Simulation summary

compound; space group; case; functional; vacuum work function [eV]
NbAu2 intermetallic; I4/mmm; (001) face, thickness t = 18.1 Å; HSE06; 4.2
ScFeC2 (scandium iron carbide); P4/nmm; (100) face, thickness t = 9.9 Å; HSE06; 3.5